yttrium oxyselenide (I4/mmm, no. 139) by HSE06@PBE → calculated direct gap E_g,dir 3.612 eV
Cl3 Cs2 Na1 (P-3m1, no. 164) by PBEsol → calculated direct gap E_g,dir 4.635 eV